DFT results

1. IrO2(110) at zero adsorbate coverage, etch step *Ir + *OH + HF(g) → *Ir-F + H2O(g) (HF turning OH into H2O; once the site has reacted with 1 HF), lateral cell area of 1.20 nm²: r2SCAN+rVV10 (remark: the saddle covers only part of the step) Bader charge of the reacting O atom at the transition state -1.18 e, Bader charge of the reacting F atom at the transition state -0.66 e, Bader charge of the reacting H atom at the transition state 0.69 e
2. bare monoclinic-phase HfO2(-111), reaction AlCl3 → AlCl2* + Cl* (dissociative adsorption), periodic cell with a 1.31 nm² cross section: r2SCAN+rVV10 (remark: the saddle covers only a later part of the step; charges from the smooth valence density) Bader charge on the reacting O atom in the transition state -1.47 e, Bader charge on the reacting Hf atom in the transition state 2.65 e, Bader charge on the reacting Al atom in the transition state 2.44 e, Bader charge on the reacting Cl atom in the transition state -0.71 e
3. bare α-Al2O3(0001), reaction SiH2Cl2 → SiH2Cl* + Cl* (dissociative adsorption), 1.37 nm² cell: r2SCAN+rVV10 (remark: charges from the smooth valence density) Bader charge on the reacting O atom in the transition state -1.64 e, Bader charge on the reacting Al atom in the transition state 2.46 e, Bader charge on the reacting Si atom in the transition state 2.73 e, Bader charge on the reacting Cl atom in the transition state -0.77 e
4. α-quartz SiO2(10-10) with 7.6 vicinal silanols per 100 Å², etch step (*O)3SiF + HF(g) → (*O)2SiF2 + *OH (HF breaking the Si-O back bond), periodic slab with a lateral area of 1.31 nm²: r2SCAN+rVV10 (remark: charges from the smooth valence density) Bader charge of the reacting O atom at the transition state -1.55 e, Bader charge of the reacting Si atom at the transition state 3.26 e, Bader charge of the reacting F atom at the transition state -0.80 e, Bader charge of the reacting H atom at the transition state 0.69 e